Computed values

compound	system	theory	remark	result
amorphous Al2O3 with 7.2 OH per 100 Å² of surface	MoCl5 adsorbed on a full inhibitor layer of 1,2,4-triazole (bound by triazole + OH* → C2H2N3* + H2O; 2.7 per nm²), less one molecule per cell,, 1.11 nm² surface unit cell	transition-state theory on rev-vdW-DF2//r²SCAN+rVV10	not checked against measurements; one patch of a glass that a learned potential made; the slab has a lower form; with estimated vibrations	Arrhenius Ea for molecular desorption at 400 °C 1.55 eV; base-10 logarithm of the rate constant for desorption of the intact molecule in s⁻¹ at 250 °C 3.2; base-10 logarithm of the rate constant for desorption of the intact molecule in s⁻¹ at 400 °C 6.5; base-10 logarithm of the rate constant for desorption of the intact molecule in s⁻¹ at 550 °C 8.6
bare W(110) slab	(diisopropylamino)silane adsorbed on a full inhibitor layer of aniline (bound by aniline → C6H6N* + ½ H2; 2.0 per nm²), 1.48 nm² surface unit cell	transition-state theory on r²SCAN+rVV10	not checked against measurements; with estimated vibrations	Arrhenius Ea for molecular desorption at 250 °C 3.72 eV; log₁₀ of the Arrhenius prefactor for desorption of the intact molecule, in s⁻¹, at 250 °C 18.7; base-10 logarithm of the rate constant for desorption of the intact molecule in s⁻¹ at 150 °C -25.6; base-10 logarithm of the rate constant for desorption of the intact molecule in s⁻¹ at 250 °C -17.1; base-10 logarithm of the rate constant for desorption of the intact molecule in s⁻¹ at 350 °C -11.3
bare TiN(100)	benzenethiol adsorbed, 1.16 nm² cell	transition-state theory on optB88-vdW//r²SCAN+rVV10	not checked against measurements	Arrhenius Ea for molecular desorption at 250 °C 1.09 eV; base-10 logarithm of the rate constant for desorption of the intact molecule in s⁻¹ at 150 °C 4.5; base-10 logarithm of the rate constant for desorption of the intact molecule in s⁻¹ at 250 °C 7.0; base-10 logarithm of the rate constant for desorption of the intact molecule in s⁻¹ at 350 °C 8.6; base-10 logarithm of the rate constant for desorption of the intact molecule in s⁻¹ at 450 °C 9.8
disordered RuO2 layer on Ru(0001), with 3.8 OH per nm² (a model of ruthenium's native oxide)	aniline adsorbed, 1.57 nm² cell	transition-state theory on optB88-vdW//r²SCAN+rVV10	not checked against measurements; its electronic state is in doubt; one patch of a glass that a learned potential made	Arrhenius Ea for molecular desorption at 250 °C 1.64 eV; base-10 logarithm of the rate constant for desorption of the intact molecule in s⁻¹ at 150 °C -1.2; base-10 logarithm of the rate constant for desorption of the intact molecule in s⁻¹ at 250 °C 2.5; base-10 logarithm of the rate constant for desorption of the intact molecule in s⁻¹ at 350 °C 5.1; base-10 logarithm of the rate constant for desorption of the intact molecule in s⁻¹ at 450 °C 6.9
amorphous Si3N4 film surface with NH2 and NH site densities of 4.3 and 4.3 nm⁻², respectively	Si2H6 adsorbed, 1.16 nm² surface unit cell	transition-state theory on optB88-vdW//r²SCAN+rVV10	not checked against measurements; one patch of a glass that a learned potential made; the slab has a lower form	Arrhenius Ea for molecular desorption at 250 °C 0.48 eV; base-10 logarithm of the rate constant for desorption of the intact molecule in s⁻¹ at 150 °C 10.1; base-10 logarithm of the rate constant for desorption of the intact molecule in s⁻¹ at 250 °C 11.2; base-10 logarithm of the rate constant for desorption of the intact molecule in s⁻¹ at 350 °C 12.0; base-10 logarithm of the rate constant for desorption of the intact molecule in s⁻¹ at 450 °C 12.5
bare Mo(110) slab	MoCl5 adsorbed on a full inhibitor layer of (dimethylamino)trimethylsilane (bound by SiMe3(NMe2) → SiC5H14N* + ½ H2; 2.0 per nm²), less one molecule per cell,, 1.54 nm² surface unit cell	transition-state theory on r²SCAN+rVV10	not checked against measurements; with estimated vibrations	Arrhenius Ea for molecular desorption at 400 °C 7.21 eV; log₁₀ of the Arrhenius prefactor for desorption of the intact molecule, in s⁻¹, at 400 °C 18.1; base-10 logarithm of the rate constant for desorption of the intact molecule in s⁻¹ at 250 °C -51.4; base-10 logarithm of the rate constant for desorption of the intact molecule in s⁻¹ at 400 °C -35.9; base-10 logarithm of the rate constant for desorption of the intact molecule in s⁻¹ at 550 °C -26.1
bare Ru(0001) slab	triethylaluminium adsorbed, 1.01 nm² surface unit cell	transition-state theory on optB88-vdW//r²SCAN+rVV10	not checked against measurements	Arrhenius Ea for molecular desorption at 250 °C 2.31 eV; base-10 logarithm of the rate constant for desorption of the intact molecule in s⁻¹ at 150 °C -8.1; base-10 logarithm of the rate constant for desorption of the intact molecule in s⁻¹ at 250 °C -2.8; base-10 logarithm of the rate constant for desorption of the intact molecule in s⁻¹ at 350 °C 0.8; base-10 logarithm of the rate constant for desorption of the intact molecule in s⁻¹ at 450 °C 3.3
methylated amorphous SiO2 (a model of SiOCH), with 2.8 Si-CH3 and 1.4 OH per nm²	Co(CO)3(NO) adsorbed, 1.45 nm² cell	transition-state theory on r²SCAN+rVV10	not checked against measurements; one patch of a glass that a learned potential made; the slab may have a lower form	Arrhenius Ea for molecular desorption at 250 °C 0.40 eV; log₁₀ of the Arrhenius prefactor for desorption of the intact molecule, in s⁻¹, at 250 °C 16.9; base-10 logarithm of the rate constant for desorption of the intact molecule in s⁻¹ at 150 °C 12.1; base-10 logarithm of the rate constant for desorption of the intact molecule in s⁻¹ at 250 °C 13.0
bare Cu(111) slab	HfCl4 adsorbed on a full inhibitor layer of HCOOH (bound by HCOOH → CHO2* + ½ H2; 6.7 per nm²), 1.48 nm² surface unit cell	transition-state theory on optB88-vdW//r²SCAN+rVV10	not checked against measurements; the inhibitors move aside, over an unknown barrier; with estimated vibrations	Arrhenius Ea for molecular desorption at 250 °C 1.63 eV; base-10 logarithm of the rate constant for desorption of the intact molecule in s⁻¹ at 150 °C -2.6; base-10 logarithm of the rate constant for desorption of the intact molecule in s⁻¹ at 250 °C 1.1; base-10 logarithm of the rate constant for desorption of the intact molecule in s⁻¹ at 350 °C 3.6
amorphous HfO2 with 6.7 OH per 100 Å² of surface	(3-aminopropyl)triethoxysilane adsorbed, 1.19 nm² surface unit cell	transition-state theory on r²SCAN+rVV10	not checked against measurements; one patch of a glass that a learned potential made	Arrhenius Ea for molecular desorption at 250 °C 1.95 eV; log₁₀ of the Arrhenius prefactor for desorption of the intact molecule, in s⁻¹, at 250 °C 21.1; base-10 logarithm of the rate constant for desorption of the intact molecule in s⁻¹ at 150 °C -2.1; base-10 logarithm of the rate constant for desorption of the intact molecule in s⁻¹ at 250 °C 2.3; base-10 logarithm of the rate constant for desorption of the intact molecule in s⁻¹ at 350 °C 5.3; base-10 logarithm of the rate constant for desorption of the intact molecule in s⁻¹ at 450 °C 7.5
amorphous TiO2 with 4.1 OH per nm²	bis(ethylcyclopentadienyl)ruthenium adsorbed on a full inhibitor layer of bis(dimethylamino)dimethylsilane (bound by SiMe2(NMe2)2 + H* → SiC4H12N* + C2H7N; 2.0 per nm²), 1.46 nm² cell	transition-state theory on rev-vdW-DF2//r²SCAN+rVV10	not checked against measurements; one patch of a glass that a learned potential made; with estimated vibrations	Arrhenius Ea for molecular desorption at 250 °C 0.59 eV; base-10 logarithm of the rate constant for desorption of the intact molecule in s⁻¹ at 150 °C 11.2; base-10 logarithm of the rate constant for desorption of the intact molecule in s⁻¹ at 250 °C 12.6
AlN(0001), with NH2 on three in four of the top Al atoms and NH3 on the rest	bis(ethylbenzene)molybdenum adsorbed, 1.00 nm² cell	transition-state theory on HSE06-D3(BJ)//r²SCAN+rVV10	not checked against measurements; a structure isn't fully relaxed; the polar slab has an unscreened field	Arrhenius Ea for molecular desorption at 250 °C 0.86 eV; base-10 logarithm of the rate constant for desorption of the intact molecule in s⁻¹ at 150 °C 7.6; base-10 logarithm of the rate constant for desorption of the intact molecule in s⁻¹ at 250 °C 9.6; base-10 logarithm of the rate constant for desorption of the intact molecule in s⁻¹ at 350 °C 10.9; base-10 logarithm of the rate constant for desorption of the intact molecule in s⁻¹ at 450 °C 11.8